the reaction Ru(C2H5)Cp(CO)* → RuCp(CO)* + C2H5* on Ru(10-11) by RPBE//rev-vdW-DF2 (remark: a bond is so stretched that an adsorbate may be little more than its pieces; the barrier may be far too high, as the path may not begin at the reactant's lowest pose; the path may not begin at the reactant's pose) → intrinsic activation energy of the surface step, from the adsorbed reactant 1.20 eV
reaction Mo(CH2CHCH2)Cp(CO)2* → Mo(CH2CHCH2)Cp(CO)* + CO* on Mo(110) by RPBE//rev-vdW-DF2 (remark: it probably has a faster way to split) → intrinsic activation energy of the surface step, from the adsorbed reactant 0.40 eV, transition-state energy relative to the gas-phase reactant -1.93 eV
the reaction CH3CH2OH* → CH2CH2OH* + H* on Rh(111) by r2SCAN+rVV10//rev-vdW-DF2 (remark: the same calculation in rev-vdW-DF2 missed its lab check; the slab's lower magnetic state isn't used) → intrinsic activation energy of the surface step, from the adsorbed reactant 0.59 eV, transition-state energy relative to the gas-phase reactant -0.36 eV
H-transfer step from adsorbed CH₃CH₂I to the Ir(111) surface, CH₃CH₂I* → CH₂CH₂I* + H* by r2SCAN+rVV10//rev-vdW-DF2 (remark: the same calculation in rev-vdW-DF2 missed its lab check; further bonds break past the saddle) → intrinsic activation energy of the surface step, from the adsorbed reactant 0.23 eV, transition-state energy relative to the gas-phase reactant -1.19 eV
*MoOCl₄ → *MoCl₄ + *O on t-MoSi₂(112) (tetragonal phase, Si-terminated) by optB88-vdW//rev-vdW-DF2 (remark: the same calculation in rev-vdW-DF2 missed its lab check; the surface itself rearranges; an earlier saddle may be higher; it probably has a faster way to split; only an estimate, as no saddle converged; further bonds break past the saddle) → intrinsic activation energy of the surface step, from the adsorbed reactant 0.18 eV, transition-state energy relative to the gas-phase reactant -2.79 eV
N(CH₃)₂(a) → CH₃NCH₂(a) + H(a) on the Si-terminated (111) face of CoSi₂ by rev-vdW-DF2 (remark: this method missed its lab check) → intrinsic activation energy of the surface step, from the adsorbed reactant 1.22 eV